formula & symmetry & case & functional & remark & result \\
\hline
Ti$_{3}$AlC$_{2}$ (titanium aluminium carbide 312) & P6$_{3}$/mmc & r2SCAN structure & r2SCAN & - & ρ₀λ product along a (constant mean free path approximation) 14.9 ×10⁻¹⁶ Ω m²; c-axis ρ₀λ figure of merit in the constant-mean-free-path approximation 65.1 ×10⁻¹⁶ Ω m²; ratio λ/⟨σ⟩ of mean free path to direction-averaged conductivity (constant λ) 20.1 ×10⁻¹⁶ Ω m² \\
the gas-phase dissociation Ru(CO)3(PF3)⁻ → Ru(CO)3 + PF3⁻ & - & - & ωB97M-V//ωB97X-D3(BJ) & not checked against measurements & dissociation energy D_0 4.04 eV \\